First-principles data

[PBEsol on r2SCAN geometries] BN (F-43m, no. 216), Ge_N at the (111) intrinsic stacking fault, net charge -1 e (remark: not checked against measurements): dopant segregation energy at the site closest to the fault plane, taken from the side of the polar fault with the lower dopant energy, negative values meaning segregation is favored = -0.255 eV
[RPBE//rev-vdW-DF2] SiI2OC(CH3)(CHC(CH3)(O))(a) fragmentation to acac(a) + SiI2(a) on (011)-oriented, Si-terminated RhSi (MnP type, axes chosen so that b < a < c), acac: acetylacetonate: energy barrier for the surface reaction from the adsorbed initial state = 0.95 eV
[ωB97M-V/SMD//B3LYP-D4] the transition state in the aqueous cleavage of the Si-O bond of Si(CH3)3-OSiH3 (a cluster model of a low-k organosilicate) by HF2⁻ with NH4⁺, 3 further explicit waters, etchant at 1 mol/L, its parts already together, direct path with no adduct; at this point: Si-F forms, Si-O breaks and H transfer: Si–O(leaving group) Wiberg bond index = 0.35, IAO charge on the central Si atom = 1.52 e, intrinsic atomic orbital (IAO) charge of the departing oxygen = -0.92 e, Si-F Wiberg bond order (forming bond) = 0.35
[ωB97M-V//ωB97X-D3(BJ)] gaseous Mo(CO)5(PMe3), name: pentacarbonyl(trimethylphosphine)molybdenum: Mo 4d weight in the hole orbital created by vertical ionization = 67 %, O 2p weight in the hole orbital created by vertical ionization = 17 %, C 2p weight in the hole orbital created by vertical ionization = 14 %, root-mean-square radius of the orbital emptied on vertical ionisation = 1.9 Å
[dielectric-dependent range-separated hybrid r2SCAN] N_Se in free-standing monolayer GaSe (remark: such values missed their lab check): (0/−1) CTL above the VBM = 1.62 eV, (0/−1) CTL below the CBM = 2.11 eV, ε(0/-1) vs. vacuum = -5.17 eV
[HSE06 on r2SCAN geometries] amorphous InGaZnO4, O atom (bonded to 1 In, 1 Ga and 1 Zn; 3.39 Å from the defect) at interstitial H (charge -1; as a hydroxyl; nearest metals In at 2.6 Å, Zn at 2.6 Å, Ga at 2.7 Å, In at 2.7 Å and In at 2.7 Å) (remark: such values missed their lab check; a learned potential made the glass; metals trap two of the electrons, and in HSE06 such forms are almost never as stable as charge +1): C_Q(¹⁷O) = 5.24 MHz
[r2SCAN+rVV10//rev-vdW-DF2] the reaction TiI* + H* → Ti* + HI* on Si-terminated TiSi(210) (axes b < c < a) (remark: this method puts whole depositions too far uphill): reaction energy E_rxn, non-interacting separate adsorbates = 2.35 eV
[RPBE//rev-vdW-DF2] EtCp adsorbed on Al/Ir-terminated IrAl(110) (remark: the same calculation in rev-vdW-DF2 missed its lab check): energy of formation from CH4(g) and H2(g) = 7.92 eV